Within HSE06, BaEu3Zn2 (space group P4mm) is found to have an energy of formation of -0.14 eV/atom.

Within r²SCAN, Pd2ZrIn (space group No. 123) (remark: doubtful: it includes the strain energy of another functional's geometry) is found to have an energy of formation of -0.66 eV/atom.

Ag2GaBSe2S2 (space group C2) was studied in r²SCAN+D3(BJ), where its energy of formation equals -0.43 eV/atom.

Within MACE-MPA-0 (machine-learned potential), WSnS4 (space group No. 187) (remark: doubtful: it includes the strain energy of another functional's geometry) is found to have an energy of formation of -0.34 eV/atom.

SnZnAg2S3Te (space group No. 8) was studied in r²SCAN+rVV10 (remark: doubtful: it includes the strain energy of another functional's geometry), where its energy of formation equals -0.43 eV/atom.

Within mBEEF, Al3GaAs2PSb (space group No. 8) (remark: doubtful: the cell isn't fully relaxed) is found to have an energy of formation of -0.49 eV/atom.

Within PBEsol, AuRhNb (space group No. 107) is found to have an energy of formation of -0.33 eV/atom.

CdCaBr2 (space group No. 166) was studied in PBEsol, where its energy of formation equals -1.40 eV/atom.

thortveitite-type indium germanate (space group No. 12) was studied in PBEsol, where its energy of formation equals -1.68 eV/atom.

Co2Si3Ge (space group No. 224) was studied in PBEsol, where its energy of formation equals -0.46 eV/atom.

Nb4Ni (space group Fmmm) was studied in PET-OMat-S (machine-learned potential), where its energy of formation equals -0.05 eV/atom.

AlInSc2N4 (space group No. 99) was studied in MACE-MPA-0 (machine-learned potential), where its energy of formation equals -1.11 eV/atom.

Li2TaNbO4 (space group P-3m1) (2 + 2 superlattice) was studied in r²SCAN, where its energy of formation equals -2.65 eV/atom.

Within PET-OMat-S (machine-learned potential), Pd2Nb (space group No. 139) is found to have an energy of formation of -0.39 eV/atom.

Within optPBE-vdW, TlGeP (space group P3m1) is found to have an energy of formation of 0.18 eV/atom.

MnLa3Sb (space group No. 99) was studied in SCAN, where its energy of formation equals -0.44 eV/atom.